Compound	Symmetry	Method	Remark	Result
V2Ir2GeSi	Pm	HSE06	-	calculated minimum direct band gap 1.50 eV; calculated band gap in the presence of spin-orbit coupling 1.11 eV; calculated smallest same-k valence-to-conduction gap with SOC 1.44 eV
AgZr2F11	Ibam	r2SCAN	-	calculated minimum direct band gap 1.38 eV
Ag1 Ba2 O6 Sb1	I4/m, #87	HSE06	-	calculated minimum direct band gap 2.04 eV; calculated band gap in the presence of spin-orbit coupling 1.86 eV; calculated smallest same-k valence-to-conduction gap with SOC 2.04 eV
C$_{13}$H$_{10}$N$_2$O$_6$	P$\bar{1}$, #2	HSE06	-	calculated minimum direct band gap 3.33 eV; calculated band gap in the presence of spin-orbit coupling 3.19 eV
EuTmCuS3	Cmcm	HSE06	4f levels left out	calculated minimum direct band gap 1.56 eV
RbMnCrF6	P312	HSE06	-	calculated minimum direct band gap 5.07 eV
Ba2Mn2As2O	C2/m	GW (G0W0 from r²SCAN)	-	calculated minimum direct band gap 1.59 eV; calculated band gap in the presence of spin-orbit coupling 1.56 eV; QP weight at the VBM 0.72; CBM quasiparticle weight Z 0.75
Ba1 Li2 Mg1 O8 P2	P$\bar{3}$, #147	HSE06	-	calculated minimum direct band gap 7.94 eV; calculated band gap in the presence of spin-orbit coupling 7.86 eV
BaFe2(P2O7)2	C2/c	HSE06	-	calculated minimum direct band gap 3.95 eV
Br1 Cl1 Zn1	Cmc2$_1$, #36	HSE06	-	calculated minimum direct band gap 4.97 eV; calculated band gap in the presence of spin-orbit coupling 4.88 eV
Be1 Cd1 Ge2 P4	I$\bar{4}$, #82	HSE06	-	calculated minimum direct band gap 2.01 eV; calculated band gap in the presence of spin-orbit coupling 1.69 eV
Cs2RbMo3F12	R-3m	HSE06	-	calculated minimum direct band gap 3.42 eV